First-principles data

DFT (r2SCAN) run on AlNi [Pm-3m], N at a vacancy of Ni near Ni on Al's site finished: relaxation volume in a 216-site supercell = -1.7 Å3, nearest defect atom–Ni distance = 1.91 Å, net atomic charge of the N defect atom from Bader analysis = -2.32 e
hybrid DFT (HSE06) run on ZrSiO4 [I41/amd], P on Si's site next to Y on Zr's site, in its lowest form at each charge (remark: not checked against measurements) finished: relaxation volume (charge state +1, electron reservoir at the VBM) = 7.7 Å3, relaxation volume for q = +1, EF at the CBM = 12.1 Å3
DD-r2SCAN run on monoclinic HfO2 [P21/c], S on O's site next to interstitial O, in its lowest form at each charge (remark: not checked against measurements) finished: relaxation volume (charge state -2, electron reservoir at the VBM) = 10.3 Å3, relaxation volume for q = -2, EF at the CBM = 7.8 Å3, slope of defect formation energy vs. (001) biaxial tensile strain, charge state -2, Fermi level at VBM = -196 meV/%, formation energy change per unit tensile strain under [100] uniaxial stress, q = -2, EF at the valence band maximum = -82 meV/%
DFT (r2SCAN) run on alpha-Al2O3 [R-3c], Ca–Zn complex (Ca(Al)–Zn(Al)), most favourable atomic arrangement for each defect charge (remark: the pair may not be bound; not checked against measurements) finished: relaxation volume (charge state -2, electron reservoir at the VBM) = 19.5 Å3, relaxation volume for q = -2, EF at the CBM = 3.6 Å3, slope of defect formation energy vs. (001) biaxial tensile strain, charge state -2, Fermi level at VBM = -710 meV/%, strain derivative of the defect formation energy for uniaxial stress along [100] (tensile strain positive), charge state -2, EF at the VBM, minimum over defect orientations = -267 meV/%, maximum strain derivative of the defect formation energy over orientations, uniaxial tension along [100], charge state -2, Fermi level at the VBM = -231 meV/%
hybrid DFT (HSE06) run on wurtzite AlN [P63mc], Hf on Al's site next to Zn on Al's site, in its lowest form at each charge (remark: not checked against measurements) finished: relaxation volume (charge state -1, electron reservoir at the VBM) = 13.3 Å3, relaxation volume for q = -1, EF at the CBM = 6.3 Å3, slope of defect formation energy vs. (001) biaxial tensile strain, charge state -1, Fermi level at VBM = -401 meV/%, strain derivative of the defect formation energy for uniaxial stress along [100] (tensile strain positive), charge state -1, EF at the VBM, minimum over defect orientations = -143 meV/%, maximum strain derivative of the defect formation energy over orientations, uniaxial tension along [100], charge state -1, Fermi level at the VBM = -141 meV/%
RPBE run on bcc Fe [Im-3m], Ge on Fe's site (remark: this method missed its lab check) finished: V_rel = 5.0 Å3, strain derivative of the formation energy under tensile biaxial strain in the (110) plane = -62 meV/%, strain derivative of the defect formation energy under uniaxial tension along [100] = -16 meV/%
DFT-PBEsol run on zinc blende CdTe [F-43m], interstitial B atom, at the energy minimum of the migration path (remark: not checked against measurements) finished: relaxation volume (charge state +3, electron reservoir at the VBM) = 60.7 Å3, relaxation volume for q = +3, EF at the CBM = 94.6 Å3
DFT-PBEsol run on rhombohedral LaAlO3 [R-3c], interstitial Ag, in the lowest form on its migration path (remark: rough, as the host's stress is far from linear; depends on the cell's size; not checked against measurements) finished: relaxation volume (charge state +2, electron reservoir at the VBM) = 23.6 Å3, relaxation volume for q = +2, EF at the CBM = 21.2 Å3
DFT-PBEsol run on zinc-blende InP [F-43m], interstitial C, in the lowest form on its migration path (remark: a rival form or path lies close; the same calculation in r2SCAN missed its lab check) finished: relaxation volume (charge state +2, electron reservoir at the VBM) = 21.0 Å3, relaxation volume for q = +2, EF at the CBM = 46.7 Å3
DD-r2SCAN run on diamond-cubic Ge, In–S complex (In(Ge)–S(Ge)), most favourable atomic arrangement for each defect charge finished: relaxation volume in charge state 0 = 14.3 Å3, strain derivative of the formation energy in charge state 0 under tensile biaxial strain in the (001) plane = -86 meV/%, minimum ∂E_form/∂ε over orientations, uniaxial tension along [110] with lateral relaxation, charge state 0 = -65 meV/%, rate of change of the formation energy with uniaxial-stress tensile strain along [110], q = 0, highest value over orientations = -19 meV/%
DFT (r2SCAN) run on TiSi2 [Cmcm], one S atom captured by the Si monovacancy, lowest-energy Si site, S coordinated by 8 Si and 4 Ti (remark: rough, from a coarse k-mesh) finished: V_rel = 2.6 Å3
DFT (r2SCAN) run on cubic BAs [F-43m], substitutional Fe impurity at the B site, most favourable atomic arrangement for each defect charge (remark: the spin is unsure; not checked against measurements) finished: relaxation volume in charge state 0 = 15.2 Å3, strain derivative of the formation energy in charge state 0 under tensile biaxial strain in the (001) plane = -206 meV/%, dE_f/dε (uniaxial stress ∥ [110], tensile ε > 0, q = 0) = -101 meV/%
hybrid DFT (HSE06) run on monoclinic ZrO2 [P21/c], Y–vacancy complex (Y(Zr)–V(O)), most favourable atomic arrangement for each defect charge (remark: not checked against measurements) finished: relaxation volume (charge state -1, electron reservoir at the VBM) = 4.2 Å3, relaxation volume for q = -1, EF at the CBM = 4.8 Å3, slope of defect formation energy vs. (001) biaxial tensile strain, charge state -1, Fermi level at VBM = -93 meV/%, formation energy change per unit tensile strain under [100] uniaxial stress, q = -1, EF at the valence band maximum = -53 meV/%
DFT (r2SCAN) run on diamond cubic Si, Zn–Co complex (Zn(Si)–Co(i)), most favourable atomic arrangement for each defect charge (remark: the spin is unsure) finished: relaxation volume in charge state 0 = 2.5 Å3, biaxial strain coefficient of the defect formation energy ((001) plane, tensile positive), lowest value over all orientations, charge state 0 = -52 meV/%, largest (most positive or least negative) strain derivative of the formation energy among defect orientations, (001) biaxial tension, q = 0 = -3 meV/%, minimum ∂E_form/∂ε over orientations, uniaxial tension along [110] with lateral relaxation, charge state 0 = -37 meV/%, rate of change of the formation energy with uniaxial-stress tensile strain along [110], q = 0, highest value over orientations = 34 meV/%
DFT (r2SCAN) run on wurtzite GaN [P63mc], As on N's site next to Fe on Ga's site, in its lowest form at each charge (remark: not checked against measurements) finished: relaxation volume in charge state 0 = 17.2 Å3, strain derivative of the formation energy in charge state 0 under tensile biaxial strain in the (001) plane = -345 meV/%, dE_f/dε (uniaxial stress ∥ [100], tensile ε > 0, q = 0) = -116 meV/%
DD-r2SCAN run on hafnon (HfSiO4), Al–Al complex (Al(Si)–Al(Si)), most favourable atomic arrangement for each defect charge (remark: not checked against measurements) finished: relaxation volume in charge state 0 = 8.2 Å3, strain derivative of the formation energy in charge state 0 under tensile biaxial strain in the (001) plane = -30 meV/%, minimum ∂E_form/∂ε over orientations, uniaxial tension along [100] with lateral relaxation, charge state 0 = -33 meV/%, rate of change of the formation energy with uniaxial-stress tensile strain along [100], q = 0, highest value over orientations = 5 meV/%
DFT (r2SCAN) run on TaN [P-6m2], Ar migration by the interstitial mechanism, at rest Ar takes a site of N and pushes that atom out, at the highest saddle for diffusion in three dimensions, Ar next to 3 N and 4 Ta, host N displaced off the lattice sites (remark: rough, from a coarse k-mesh) finished: V_rel = 21.4 Å3
hybrid DFT (HSE06) run on β-Ga2O3 [C2/m], S–S complex (S(O)–S(O)), most favourable atomic arrangement for each defect charge (remark: not checked against measurements) finished: relaxation volume (charge state +2, electron reservoir at the VBM) = 19.5 Å3, relaxation volume for q = +2, EF at the CBM = 34.3 Å3, slope of defect formation energy vs. (001) biaxial tensile strain, charge state +2, Fermi level at VBM = -186 meV/%, formation energy change per unit tensile strain under [100] uniaxial stress, q = +2, EF at the valence band maximum = 5 meV/%
hybrid DFT (HSE06) run on bixbyite Sc2O3, Al–F complex (Al(Sc)–F(O)), most favourable atomic arrangement for each defect charge (remark: not checked against measurements) finished: relaxation volume in charge state 0 = -5.4 Å3
DFT-PBEsol run on zinc blende AlAs, interstitial Ti atom, at the energy minimum of the migration path (remark: not checked against measurements) finished: relaxation volume (charge state +1, electron reservoir at the VBM) = 7.0 Å3, relaxation volume for q = +1, EF at the CBM = 3.3 Å3
DD-r2SCAN run on 4H-SiC, Be–S complex (Be(Si)–S(C)), most favourable atomic arrangement for each defect charge (remark: not checked against measurements) finished: relaxation volume (charge state +1, electron reservoir at the VBM) = 7.5 Å3, relaxation volume for q = +1, EF at the CBM = 7.9 Å3, slope of defect formation energy vs. (001) biaxial tensile strain, charge state +1, Fermi level at VBM = -210 meV/%, strain derivative of the defect formation energy for uniaxial stress along [100] (tensile strain positive), charge state +1, EF at the VBM, minimum over defect orientations = -110 meV/%, maximum strain derivative of the defect formation energy over orientations, uniaxial tension along [100], charge state +1, Fermi level at the VBM = -63 meV/%
hybrid DFT (HSE06) run on quartz-type GeO2, F–Y complex (F(O)–Y(Ge)), most favourable atomic arrangement for each defect charge (remark: not checked against measurements) finished: relaxation volume (charge state +1, electron reservoir at the VBM) = 13.9 Å3, relaxation volume for q = +1, EF at the CBM = 22.8 Å3
RPBE run on rock salt TiN [Fm-3m], Mn–vacancy complex (Mn(Ti)–V(Ti)), at the energy minimum of the migration path (remark: a rival form or path lies close; not checked against measurements) finished: V_rel = -3.0 Å3
DFT (r2SCAN) run on cubic ZnSe, In–vacancy complex (In(Zn)–V(Se)), most favourable atomic arrangement for each defect charge (remark: not checked against measurements) finished: relaxation volume (charge state -1, electron reservoir at the VBM) = -15.9 Å3, relaxation volume for q = -1, EF at the CBM = -26.5 Å3, lowest (most negative or least positive) strain derivative of the formation energy among defect orientations, (001) biaxial tension, charge state -1, Fermi level at the valence band maximum = 3 meV/%, maximum dE_f/dε over defect orientations for biaxial tensile strain in the (001) plane, q = -1, EF at the VBM = 155 meV/%, strain derivative of the defect formation energy for uniaxial stress along [110] (tensile strain positive), charge state -1, EF at the VBM, minimum over defect orientations = -10 meV/%, maximum strain derivative of the defect formation energy over orientations, uniaxial tension along [110], charge state -1, Fermi level at the VBM = 82 meV/%
hybrid DFT (HSE06) run on C [Fd-3m], substitutional Zr impurity, most favourable atomic arrangement for each defect charge finished: relaxation volume (charge state +1, electron reservoir at the VBM) = 15.6 Å3, relaxation volume for q = +1, EF at the CBM = 16.4 Å3, lowest (most negative or least positive) strain derivative of the formation energy among defect orientations, (001) biaxial tension, charge state +1, Fermi level at the valence band maximum = -827 meV/%, maximum dE_f/dε over defect orientations for biaxial tensile strain in the (001) plane, q = +1, EF at the VBM = -795 meV/%, strain derivative of the defect formation energy for uniaxial stress along [110] (tensile strain positive), charge state +1, EF at the VBM, minimum over defect orientations = -574 meV/%, maximum strain derivative of the defect formation energy over orientations, uniaxial tension along [110], charge state +1, Fermi level at the VBM = -245 meV/%
DFT (r2SCAN) run on wurtzite ZnO [P63mc], Cu on Zn's site next to N on O's site, in its lowest form at each charge (remark: not checked against measurements) finished: relaxation volume (charge state -1, electron reservoir at the VBM) = -0.3 Å3, relaxation volume for q = -1, EF at the CBM = -2.0 Å3, slope of defect formation energy vs. (001) biaxial tensile strain, charge state -1, Fermi level at VBM = -18 meV/%, formation energy change per unit tensile strain under [100] uniaxial stress, q = -1, EF at the valence band maximum = -5 meV/%
DFT (r2SCAN) run on β-Si3N4, C–Ge complex (C(N)–Ge(Si)), most favourable atomic arrangement for each defect charge (remark: not checked against measurements) finished: relaxation volume (charge state +1, electron reservoir at the VBM) = 5.3 Å3, relaxation volume for q = +1, EF at the CBM = 7.6 Å3, slope of defect formation energy vs. (001) biaxial tensile strain, charge state +1, Fermi level at VBM = -324 meV/%, strain derivative of the defect formation energy for uniaxial stress along [100] (tensile strain positive), charge state +1, EF at the VBM, minimum over defect orientations = -100 meV/%, maximum strain derivative of the defect formation energy over orientations, uniaxial tension along [100], charge state +1, Fermi level at the VBM = -83 meV/%